Calculations on WMo3Se3Te5 (space group Pm) with r2SCAN+D3(BJ) yield a lattice constant a of 6.088 Å, a b lattice parameter of 3.415 Å, a length of lattice vector c of 13.76 Å, a mass density of 7.814 g/cm³, a mean nearest-neighbor separation of 2.655 Å and a conventional unit cell angle β of 90.46 °.

Calculations on tetragonal hafnium zirconium nitride HfZr2N3 (space group I4/mmm) (+1.6% uniaxial strain along [001]) with PBEsol yield a lattice constant a of 3.198 Å, a length of lattice vector c of 13.82 Å, a mass density of 9.468 g/cm³, a mean nearest-neighbor separation of 2.249 Å, a shortest Hf–X distance (X in the first shell) of 2.235 Å and a distance from Hf to its farthest first-shell neighbor of 2.261 Å.